First-principles data

## HgZnAs4 [C2]
r2SCAN with spin-orbit coupling results
spin splitting at the valence edge in r2SCAN: 101 meV
spin splitting at the conduction edge in r2SCAN: 37 meV
valley splitting of the valence edge in r2SCAN: 101 meV

## monoclinic W2O5I2 [C2/c, monoclinic]
r2SCAN with spin-orbit coupling results
spin splitting at the valence edge in r2SCAN: 0.000 meV
linear coefficient of the valence edge's spin splitting in r2SCAN: 0.00 eV Å
share of Rashba's pattern in the valence edge's spins in r2SCAN: 0.00 %
spin splitting at the conduction edge in r2SCAN: 0.000 meV
linear coefficient of the conduction edge's spin splitting in r2SCAN: 0.00 eV Å